Calculated properties

transition-state theory on r2SCAN+rVV10 predicts that one lead atom adsorbed on a 1T-phase HfS2 monolayer (remark: this method missed its lab check on barriers; the search for paths was incomplete; may depend on the cell and k-mesh) has a rate per path of hopping in the easiest direction (25 °C) of 3.8e+06 s⁻¹, a rate per path of hopping in the easiest direction (100 °C) of 5.8e+07 s⁻¹, a rate per path of hopping in the easiest direction (250 °C) of 1.3e+09 s⁻¹ and a rate per path of hopping in the easiest direction (400 °C) of 7e+09 s⁻¹.
CCSD(T)//ωB97X-D3(BJ) predicts that the gas-phase dissociative electron attachment e⁻ + AsH2(NiPr2) → AsH(NiPr2) + H⁻ (remark: not checked against measurements) has a thermochemical threshold energy at 0 K of 2.04 eV.